- (0001)-oriented α-Al2O3 with its surface hydroxylated to 15.3 bridging OH per nm², Ru atom (in a molecule with no bond to the surface; bonded to 10 C) of intact adsorbed (2,4-dimethylpentadienyl)(ethylcyclopentadienyl)ruthenium, θ = 0.73 nm⁻²: r²SCAN ΔSCF on r²SCAN+rVV10 geometries (remark: not checked against measurements; less sure for a transition metal in a compound) core-level Ru 3d5/2 binding-energy shift (relative to Ru bonded to 10 C in gaseous Ru(EtCp)(dmpd)) -0.81 eV, initial-state part of the Ru 3d5/2 shift (relative to Ru bonded to 10 C in gaseous Ru(EtCp)(dmpd)) -0.15 eV, final-state (screening) part of the Ru 3d5/2 shift (relative to Ru bonded to 10 C in gaseous Ru(EtCp)(dmpd)) -0.66 eV
- adsorbate-free β-Si3N4(10-10), Ru atom (bonded to 10 C, and to Si of the surface) of intact adsorbed RuCp2, θ = 0.76 nm⁻²: PBEsol ΔSCF on r²SCAN+rVV10 geometries (remark: not checked against measurements; less sure, as electrons probably drifted into a level that the hole pulls down; less sure for a transition metal in a compound) core-level Ru 3d5/2 binding-energy shift (relative to Ru bonded to 10 C in gaseous RuCp2) 2.04 eV
- Pt(111), with a quarter layer of O in fcc hollows (2×2), Ru atom (in C5H5Ru; bonded to 5 C, and to O and 2 Pt of the surface) of the adsorbed product of the step RuCp2 → Ru(C5H5)* + C5H5*, coverage 0.94 per nm²: RPBE ΔSCF on r²SCAN+rVV10 geometries (remark: not checked against measurements; the program warned about the relaxation's electronic state; the product may have lower forms; less sure for a transition metal in a compound) core-level Ru 3d5/2 binding-energy shift (relative to Ru bonded to 10 C in gaseous RuCp2, after adding the adsorbate-free surface's work function) 0.10 eV
- bare RuAl(110), surface Ru atom (bonded to 6 Al and 4 Ru, and to 2 C and Co of the adsorbate; 0.2 Å above the adsorbate-free surface's top heavy atom; one of 2 alike) beside intact adsorbed CoCp2, coverage 1.00 per nm²: PBEsol ΔSCF on r²SCAN+rVV10 geometries (remark: its lab check passed, but had no case like this; partly dissociated, with a bond stretched by over 18%; may be in another magnetic state; at best metastable, as a reacted form is lower) core-level Ru 3d5/2 binding-energy shift (relative to the substrate's own line) 0.35 eV